Computed values

formula, space group, method, volume [Å³/atom]
Th2InH4, "I4/mcm, #140", MACE-MPA-0 (machine-learned potential), 14